[r2SCAN] BiCaTeO6 in P-31c, No. 163: elastic constant (C11) = 204 GPa, elastic constant (C12) = 112 GPa, elastic constant (C13) = 53.5 GPa, elastic constant (C33) = 89.3 GPa, elastic constant (C44) = 44.4 GPa, elastic constant (C15) = 6.0 GPa
[r2SCAN] NiSr2AsN in P4/mmm, No. 123: colour CIELAB (L*) = 75, colour CIELAB (a*) = -2, colour CIELAB (b*) = 2, colour CIELAB (C*) = 3
[r²SCAN+rVV10] C18H16ClN3O2 in P-1, No. 2: formation energy = -0.1 eV per atom
[r2SCAN] BaMg9Zn3 in C2/m: colour CIELAB (L*) = 91, colour CIELAB (a*) = 0.00, colour CIELAB (b*) = 1, colour CIELAB (C*) = 1
[r²SCAN+rVV10] MgLa3Sr3Te8 in R-3m, No. 166: states at the Fermi level per eV per atom of its element (Sr 4d) = 0.34, states at the Fermi level per eV per atom of its element (La 5d) = 0.84, states at the Fermi level per eV per atom of its element (La 4f) = 0.066, states at the Fermi level per eV per atom of its element (Te 5s) = 0.001, states at the Fermi level per eV per atom of its element (Te 5p) = 0.027
[r²SCAN+rVV10] InTl2Rb3Cl6 in C2/m, No. 12: formation energy = -1.7 eV per atom
[r2SCAN] Ga5Pt3Ba2 in Ibam, No. 72: unscreened plasma energy of free electrons = 2.99 eV, least unscreened plasma energy over polarisations = 2.26 eV, lowest plasmon = 12.05 eV, plasmonic quality −ε1/ε2 at 633 nm = 0.44, sunlight absorbed by an opaque piece = 40 %, daylight through a 10 nm film = 33 %
[r2SCAN] Ga5PdCo4 in P4/mmm, No. 123 (remark: metallic, and in good metals electrons carry most of the heat): bulk over shear modulus = 2.32, longitudinal sound speed = 5.47 km/s, transverse sound speed = 2.86 km/s, mean sound speed = 3.20 km/s, Debye temperature = 413 K, minimum lattice thermal conductivity = 1.2 W/(m K)
[r2SCAN] Al6CuFe5 in Cmmm, No. 65: magnetisation = 0.24 T, spin polarisation at Fermi level = 14 %
[r2SCAN] Ta16Cu9O48 in Fmmm, No. 69: calculated band gap with spin-orbit coupling = 0.00 eV
[r2SCAN] Al2Mn2LaC in P4/mmm, No. 123: field gradient Vzz (C) = 3.02 ×10²¹ V/m², field gradient's asymmetry (C) = 0.00
[r²SCAN+rVV10] ThMgBa2S5 in Cmc21, No. 36: mean Bader charge (Ba) = 1.48 e, mean Bader charge (Mg) = 1.67 e, mean Bader charge (Th) = 2.35 e, mean Bader charge (S) = -1.40 e
[r2SCAN] PtSrF5 in C2/c, No. 15: formation energy = -2.6 eV per atom
[r2SCAN] GaIr5Hf2 in Pbam, No. 55: colour CIELAB (L*) = 76, colour CIELAB (a*) = -1, colour CIELAB (b*) = -2, colour CIELAB (C*) = 3
[r2SCAN] MgBiSrBaO6 in F-43m, No. 216: nearest neighbours (Mg–O) = 2.05 Å, nearest neighbours (Bi–O) = 2.07 Å, nearest neighbours (Ba–O) = 2.92 Å, nearest neighbours (Sr–O) = 2.92 Å
[r2SCAN] ZnAu6Cr in P4/mmm, No. 123: magnetic moment = 0.0 μB per atom
[r2SCAN] Sn4Cu4Dy3 in Immm, No. 71: resistivity times mean free path along worst axis = 50.8 ×10⁻¹⁶ Ω m²
[r²SCAN+rVV10 shifted to the HSE06 gap] GaNa2K3Br6 in C2/m, No. 12: refractive index at long wavelengths = 1.76, electronic permittivity = 3.11, refractive index at 589 nm = 1.81, birefringence at long wavelengths = 0.016, birefringence at 589 nm = 0.018, Abbe number = 24
[r²SCAN+rVV10] KPrS2 in R-3m: bulk modulus = 44 GPa
[r2SCAN] GaAu3Ca4 in Pmm2, No. 25: field gradient Vzz (Ga) = 5.77 ×10²¹ V/m², field gradient's asymmetry (Ga) = 0.12, quadrupole coupling size (Ga) = 23.9 MHz, highest NQR line (Ga) = 12.0 MHz
[HSE06] BeRb4Sb2 in R-3m, No. 166: calculated least direct gap = 1.64 eV, calculated band gap with spin-orbit coupling = 1.46 eV, calculated least direct gap with spin-orbit coupling = 1.46 eV
[r2SCAN] HfTaMn in Imma (remark: metallic, and in good metals electrons carry most of the heat): bulk over shear modulus = 2.04, longitudinal sound speed = 4.02 km/s, transverse sound speed = 2.19 km/s, mean sound speed = 2.44 km/s, Debye temperature = 281 K, minimum lattice thermal conductivity = 0.70 W/(m K)
[r2SCAN] Au3Ga2Bi2 in C2/m: elastic constant (C46) = -3.2 GPa
[r²SCAN shifted to the HSE06 gap] Cs2Ru(NO)Cl5·2H2O in P21/c, No. 14: refractive index at long wavelengths = 1.77, electronic permittivity = 3.13, refractive index at 589 nm = 1.81, birefringence at long wavelengths = 0.084, birefringence at 589 nm = 0.102, Abbe number = 22
[r2SCAN] ScZrPt2 in Amm2: volume = 19 Å³ per atom
[r²SCAN+rVV10] SnAgLa3Se7 in P63, No. 173: electrons per atom (filled shells, Ag 4d) = 9.8, band centre from the valence band top (filled shells, Ag 4d) = -3.85 eV, electrons per atom (filled shells, La 5d) = 1.8, electrons per atom (filled shells, La 4f) = 0.2, band centre from the valence band top (filled shells, La 4f) = -1.31 eV, electrons per atom (filled shells, Sn 5s) = 1.2
[r²SCAN+U+rVV10 shifted to the HSE06 gap] MnB2I8 in C2/m, No. 12: onset of direct absorption at 1 per μm = 3.49 eV, calculated onset above band gap = 0.37 eV, onset of direct absorption at 10 per μm = 4.12 eV, direct absorption at 589 nm = 0.00 per μm, efficiency of an ideal solar cell 0.5 μm thick by direct absorption = 1.2 %
[r2SCAN] half-Heusler SnInLi in F-43m, No. 216: interband ε2 (3 eV) = 34, interband ε2 (5 eV) = 4.2
[r2SCAN] Pd2Au3Sn2 in C2/m: resistivity times mean free path along worst axis = 17.6 ×10⁻¹⁶ Ω m²
[r2SCAN] HgLaSi in Cmcm, No. 63: colour CIELAB (L*) = 82, colour CIELAB (a*) = -2, colour CIELAB (b*) = 10, colour CIELAB (C*) = 10
[r²SCAN+rVV10] C6H18SSi2 in C2/c, No. 15: bulk over shear modulus = 2.45, longitudinal sound speed = 3.15 km/s, transverse sound speed = 1.62 km/s, mean sound speed = 1.81 km/s, Debye temperature = 252 K, minimum lattice thermal conductivity = 0.77 W/(m K)
[r2SCAN] LaSeF in P63/mmc, No. 194: electron density of states mass = 0.46 m_e, effective density of conduction states at 300 K = 7.9e+18 per cm³, distance to the next conduction band = 1.18 eV, hole mass = 1.2 m_e, hole density of states mass = 2.1 m_e, effective density of valence states at 300 K = 7.6e+19 per cm³